Calculated properties

r2SCAN+rVV10//rev-vdW-DF2 gives the reaction Zn(C2H5)2* → Zn(C2H5)* + C2H5* on Ru(0001) precovered with 9.8 O per nm² (1.02 nm² cell) (remark: the same calculation in rev-vdW-DF2 missed its lab check on clean surfaces' barriers; the clean surface's value is doubtful; it binds differently on the clean surface) an E<sub>TS</sub>(covered) − E<sub>TS</sub>(clean), both relative to the gas phase of 0.09 eV. RPBE//rev-vdW-DF2 predicts that the reaction MoO2(acac)2* → MoO2(acac)* + acac* on Mo(110) precovered with 14.3 Zn per nm² (1.75 nm² cell, acac: acetylacetonate) (remark: DFT didn't follow the whole path; it binds differently on the clean surface) has an E<sub>TS</sub>(covered) − E<sub>TS</sub>(clean), both relative to the gas phase of 3.87 eV. r2SCAN+rVV10//rev-vdW-DF2 predicts that the reaction SiH2Cl2* → SiHCl2* + H* on Si-terminated CoSi2(111) precovered with 2.7 Me-amd per nm² (1.49 nm² cell, Me-amd: N,N'-dimethylacetamidinate) (remark: the same calculation in rev-vdW-DF2 missed its lab check on clean surfaces' barriers; the layer has a lower arrangement that the search missed; the clean surface's cell may differ in width; the clean surface's value is doubtful; it binds differently on the clean surface) has an E<sub>TS</sub>(covered) − E<sub>TS</sub>(clean), both relative to the gas phase of -0.31 eV. rev-vdW-DF2 predicts that the elementary step Al(CH<sub>3</sub>CH(CH<sub>2</sub>)CH<sub>3</sub>)3* → Al(CH<sub>3</sub>CH(CH<sub>2</sub>)CH<sub>3</sub>)2* + CH<sub>3</sub>CH(CH<sub>2</sub>)CH<sub>3</sub>* on a CH<sub>2</sub>CHCH<sub>2</sub>-precovered (1.8 nm⁻²) Al/Ni-terminated NiAl(110) slab (periodic surface cell of 1.64 square nanometres) (remark: this method missed its lab check on clean surfaces' barriers; the barrier may be too high, as the path starts above the reactants' lowest state; the saddle has no imaginary mode on a rigid slab; the layer rearranges into a higher form than its reference, and a lower one may exist; the clean surface's value is doubtful) has an E<sub>TS</sub>(covered) − E<sub>TS</sub>(clean), both relative to the gas phase of 0.27 eV. RPBE//rev-vdW-DF2 predicts that the reaction Ni(CH2CHCH2)(Cp)* → Ni(CH2CCH2)(Cp)* + H* on Ni-terminated δ-Ni2Si(100) (axes b < a < c) precovered with 13.4 Si per nm² (1.05 nm² cell) (remark: the surface itself rearranges; it binds differently on the clean surface) has an E<sub>TS</sub>(covered) − E<sub>TS</sub>(clean), both relative to the gas phase of 1.06 eV. rev-vdW-DF2 predicts that the reaction OH* → H* + O* on Si-terminated tetragonal WSi<sub>2</sub>(112) precovered with 14.5 O per nm² (periodic surface cell of 1.24 square nanometres) (remark: this method missed its lab check on clean surfaces' barriers; the layer has a lower arrangement that the search missed; the surface itself rearranges; the layer rearranges into a lower form than its reference; may include a further rebuilding of the surface) has an E<sub>TS</sub>(covered) − E<sub>TS</sub>(clean), both relative to the gas phase of 0.18 eV. rev-vdW-DF2 gives the reaction RhCl(CO)2* + H* → Rh(CO)2* + HCl* on Si-terminated MnP-type RhSi(011) (axes b < a < c) precovered with 12.6 H per nm² (1.58 nm² cell) (remark: this method missed its lab check on clean surfaces' barriers) an E<sub>TS</sub>(covered) − E<sub>TS</sub>(clean), both relative to the gas phase of 1.39 eV. rev-vdW-DF2 gives the reaction Rh(acac)(cod)* → Rh(cod)* + acac* on Rh(111) precovered with 5.7 CO per nm² (1.57 nm² cell, acac: acetylacetonate, cod: 1,5-cyclooctadiene) (remark: this method missed its lab check on clean surfaces' barriers; DFT didn't follow the whole path; the clean surface's value is doubtful) an E<sub>TS</sub>(covered) − E<sub>TS</sub>(clean), both relative to the gas phase of -0.10 eV.